Calculated properties

At the r2SCAN level, Pd₅B₂ [C2/c, monoclinic] shows a plasma energy ħω_p (r2SCAN) of 4.26 eV, a r2SCAN square-wire resistivity ρ (w = 8 nm, T = 300 K) of 33.8 μΩ-cm, a phonon contribution to the resistivity at 77 K (Ziman formula, r2SCAN meta-GGA) of 3.07 μΩ-cm, a Drude mean free time of electrons at 300 K from the r2SCAN functional of 14.0 fs, a r2SCAN phonon-limited TCR at 300 K of 0.378 % per K and a resistivity anisotropy ρ_max/ρ_min (r2SCAN) of 1.32.
According to r2SCAN, YMg4Cu [Cmmm] has a plasma energy ħω_p (r2SCAN) of 3.56 eV, a r2SCAN square-wire resistivity ρ (w = 8 nm, T = 300 K) of 24.0 μΩ-cm, a phonon contribution to the resistivity at 77 K (Ziman formula, r2SCAN meta-GGA) of 4.30 μΩ-cm, a Drude mean free time of electrons at 300 K from the r2SCAN functional of 14.6 fs, a r2SCAN phonon-limited TCR at 300 K of 0.361 % per K and a ρ_max/ρ_min over crystal directions of 3.06.
According to the bands' velocities (r2SCAN, with PBEsol's spin-orbit correction), Th₂ScH₆ [Immm, orthorhombic] (spin-orbit: if heavy) has a plasma energy ħω_p (r2SCAN) of 3.30 eV.
According to the bands' velocities (r2SCAN, with PBEsol's spin-orbit correction), Ta4C3 [C2/m] (spin-orbit: if heavy) has a plasma energy ħω_p (r2SCAN) of 4.12 eV.
According to r2SCAN, Rb3Au7 [Cmmm] has a plasma energy ħω_p (r2SCAN) of 3.40 eV, a r2SCAN square-wire resistivity ρ (w = 8 nm, T = 300 K) of 34.9 μΩ-cm, a phonon contribution to the resistivity at 77 K (Ziman formula, r2SCAN meta-GGA) of 8.28 μΩ-cm, a Drude mean free time of electrons at 300 K from the r2SCAN functional of 12.0 fs, a r2SCAN phonon-limited TCR at 300 K of 0.338 % per K and a ρ_max/ρ_min over crystal directions of 3.76.
At the r2SCAN level, Tb₂Au₂In [P4/mbm, tetragonal] shows a plasma energy ħω_p (r2SCAN) of 3.84 eV, a r2SCAN square-wire resistivity ρ (w = 8 nm, T = 300 K) of 39.0 μΩ-cm, a phonon contribution to the resistivity at 77 K (Ziman formula, r2SCAN meta-GGA) of 12.17 μΩ-cm, a Drude mean free time of electrons at 300 K from the r2SCAN functional of 6.2 fs, a r2SCAN phonon-limited TCR at 300 K of 0.340 % per K and a ρ_max/ρ_min over crystal directions of 2.40.
According to the bands' velocities (r2SCAN, with PBEsol's spin-orbit correction), LiPtAl₂ [Fm3̄m, cubic] (spin-orbit: if heavy) has a plasma energy ħω_p (r2SCAN) of 6.68 eV.
According to the bands' velocities (r2SCAN, with PBEsol's spin-orbit correction), ordered CuTe₀.₂₅S₀.₇₅ [I4̄2m, tetragonal] (spin-orbit: if heavy) has a plasma energy ħω_p (r2SCAN) of 3.50 eV.
According to r2SCAN, Ba₂Au₃Ga₅ [Ibam, orthorhombic] has a plasma energy ħω_p (r2SCAN) of 3.66 eV, a r2SCAN square-wire resistivity ρ (w = 8 nm, T = 300 K) of 60.5 μΩ-cm, a phonon contribution to the resistivity at 77 K (Ziman formula, r2SCAN meta-GGA) of 12.72 μΩ-cm, a Drude mean free time of electrons at 300 K from the r2SCAN functional of 6.2 fs, a r2SCAN phonon-limited TCR at 300 K of 0.343 % per K and a resistivity anisotropy ρ_max/ρ_min (r2SCAN) of 1.65.
At the r2SCAN level, Ho3N2 [P-3m1] shows a plasma energy ħω_p (r2SCAN) of 3.40 eV, a r2SCAN square-wire resistivity ρ (w = 8 nm, T = 300 K) of 34.5 μΩ-cm, a phonon-limited electrical resistivity at 77 K from the Ziman formula of 2.92 μΩ-cm, a Drude mean free time of electrons at 300 K from the r2SCAN functional of 16.8 fs, a r2SCAN phonon-limited TCR at 300 K of 0.413 % per K and a resistivity anisotropy ρ_max/ρ_min (r2SCAN) of 6.00.
According to the bands' velocities (r2SCAN, with PBEsol's spin-orbit correction), Rh₅Ga₅Sb [P3m1, trigonal] (spin-orbit: if heavy) has a plasma energy ħω_p (r2SCAN) of 3.09 eV.
According to r2SCAN, ErGa₆ [P4/nbm, tetragonal] has a plasma energy ħω_p (r2SCAN) of 4.77 eV, a phonon contribution to the resistivity at 77 K (Ziman formula, r2SCAN meta-GGA) of 5.45 μΩ-cm, a Drude mean free time of electrons at 300 K from the r2SCAN functional of 8.5 fs, a r2SCAN phonon-limited TCR at 300 K of 0.343 % per K, a ρ_max/ρ_min over crystal directions of 2.43 and a smallest principal value of the phonon-limited resistivity tensor at 300 K of 20.31 μΩ-cm.